crystal & space group & method & energy relative to the P$\bar{4}$m2 ordering with 17% unlike pairs [meV atom⁻¹] \\
\hline
Ga2BiSb & Pmm2 & PBEsol & 0.563 \\